## InGaZnO₄ (amorphous, quench rate = 270 K/ps), O atom (bonded to 2 In and 2 Zn at 1.93 to 2.26 Å), non-defective cell, melt-quench realization 8
DFT (r2SCAN) results
remark: such values missed their lab check; a learned potential made the glass
NQCC C_Q for ¹⁷O: -1.53 MHz
EFG asymmetry parameter η: 0.78